Simulation summary

monoclinic O₂Zr, defect pair of niobium on the zirconium site and silicon on the zirconium site, charge 0, C1 symmetry, local vibrational mode: the 2nd highest of 2, mainly a stretch of O-Si
functional: PBEsol at r2SCAN's lattice
remark: its lab check passed, but had no case like this
harmonic frequency ω: 836 cm⁻¹